| compound | system | theory | remark | ω_harm [1/cm] |
|---|---|---|---|---|
| alpha-cristobalite SiO2 (101) surface carrying 4.9 × 10¹⁴ single silanols/cm² | gain peak (mostly the antisymmetric deformation of CH3 bonded to C) in the infrared difference spectrum (after less before, reacting groups only, field normal to the surface, 20 cm-1 line width) of the step O-H* + Ru(EtCp)(dmpd) → O-Ru(dmpd)* + EtCpH (dmpd = 2,4-dimethylpentadienyl), cell area 1.6 nm² | r²SCAN+rVV10 | such values missed their lab check in r2SCAN+rVV10; the product may have lower forms | 1477 |